Computed values

first-order quasi-harmonic phonons in HSE06 (with r2SCAN's k-mesh correction) run on CaPt3O6 (Cmmm) finished: highest linear CTE in any direction at room temperature from HSE06 = 5.2 ppm/K
first-order quasi-harmonic phonons in HSE06 (with r2SCAN's k-mesh correction) run on ZnF2 (Pbcn) finished: highest linear CTE in any direction at room temperature from HSE06 = 15.5 ppm/K
first-order quasi-harmonic phonons in HSE06 (with r2SCAN's k-mesh correction) run on Mg₂Ca₃O₂N₂ (R-3m) finished: highest linear CTE in any direction at room temperature from HSE06 = 17.6 ppm/K